Calculated properties

wurtzite AlN (space group P63mc), Ni on Al's site, charge 0, spin 3/2, about C3v symmetry, nucleus: Al with 4 N at 1.88 to 1.90 Å, 3.11 Å from the atom with the most spin, mean of 6 alike / r²SCAN on HSE06 geometries / aluminum-27 nuclear quadrupole coupling eQV_zz/h 1.40 MHz / local spin population from Voronoi analysis 0.007 electrons
alpha-aluminum oxide, (V_{O}–Y_{Al}) defect complex, charge +1, spin 1/2, about C1 symmetry, nucleus: Al with 5 O at 1.79 to 1.98 Å, 2.94 Å from the atom with the most spin / PBEsol on HSE06 geometries / aluminum-27 nuclear quadrupole coupling eQV_zz/h 4.18 MHz / local spin population from Voronoi analysis 0.131 electrons